Calculated properties

## 4H-germanium, neutral Ge vacancy (site 1 of 2), 32-atom supercell, elemental reference states
r2SCAN results
defect formation enthalpy ΔH_f: 2.52 eV

## (0001) Li3Ga2 surface (No. 166), 13.8 Å thin film
PBEsol results
N(E) within ~0.2 eV of E_F: 0.406 states/eV per atom

## SnBiInTe4 (No. 160), nanosheet, 1 layer thick
PET-OMat-S (machine-learned potential) results
remark: doubtful: it includes the strain energy of another functional's geometry
enthalpy of formation: -0.25 eV atom⁻¹

## (010) V2NbTa2C5 surface (No. 71), 6.6 Å thin film
PBE results
surface energy γ: 1.39 J/m2

## galena (lead monosulfide), (001)-oriented surface, 12.0 Å thin film
PBE results
calculated minimum direct energy gap: 1.335 eV
measured: bulk PbS (rocksalt, Fm-3m): smallest direct gap = 0.41 eV (300 K)

## (010) GeSiAs2O surface (No. 9), 12.7 Å thin film
AM05 results
remark: doubtful: it includes the strain energy of another functional's geometry
surface energy γ: 0.38 J/m2

## silicon(IV) selenide (SiSe2) (No. 15), Fe atom occupying a Si lattice site, site fraction 1/12
r2SCAN+rVV10 results
total spin magnetic moment of the cell: 4 μ_B
largest atomic spin magnetic moment: 3.263 μ_B

## molybdenite (moly disulfide) (No. 194), neutral interstitial Li, supercell size: 24 atoms, chemical potential limit: S-rich
LDA results
remark: doubtful: it includes the strain energy of another functional's geometry
defect formation enthalpy ΔH_f: -0.78 eV

## trisodium bismuthide (Na3Bi), thin film exposing the (110) face, slab thickness of about 13 Å
r2SCAN+D4 results
electron affinity (EA): 3.43 eV

## GeSi4 (C2/m), Ga substituting for Ge, 1 in 6
PET-OMat-S (machine-learned potential) results
substitution energy E_sub: 0.44 eV

## CdNiTiTe4, neutral Cd vacancy in a sheet, 28-atom host supercell
LDA results
remark: doubtful
total spin magnetic moment of the cell: 0.040 μ_B

## strontium titanium trioxide (SrTiO3) (No. 160), vanadium atom occupying a Ti lattice site, V doping level: 25%
r2SCAN results
largest atomic spin magnetic moment: 0.791 μ_B

## GeSb2SeTe3, neutral Te vacancy (next to 3 Ge and 3 Sb) in a sheet, 28-atom host supercell
PBEsol results
remark: doubtful
ionisation energy: 5.80 eV

## (110) rocksalt zirconium(III) nitride surface, 9.6 Å thin film
PET-OMat-S (machine-learned potential) results
surface energy γ: 2.25 J/m2

## Si2CGe (No. 156)
r2SCAN+rVV10 results
N(E) within ~0.4 eV of E_F: 0.121 states/eV per atom

## HfTaC2 (No. 123)
PBEsol results
remark: without LO-TO splitting
highest-frequency Γ mode without LO–TO splitting: 645 cm⁻¹